Task: estimate the r2SCAN shifted to the HSE06 gap result for CaGeF6 (Fm-3m).
Answer: onset of direct absorption at 10 per μm 9.84 eV, direct absorption at 589 nm 0.00 per μm and efficiency of an ideal solar cell 0.5 μm thick by direct absorption 0.0 %